Calculated properties

Crystal & Space group & Case & Functional & Density of states within about 0.4 eV of the Fermi energy [states/eV per atom] \\
\hline
trigonal In$_{2}$Al$_{4}$N$_{5}$P & P3m1 & neutral vacancy on the aluminum sublattice (V$_\text{Al}$) (site 4 of 4), 36-atom cell & DFT-PBEsol & 0.066 \\
orthorhombic strontium hafnium antimonide (SrHfSb$_{4}$) & Aem2 & - & DFT-PBE & 0.462 \\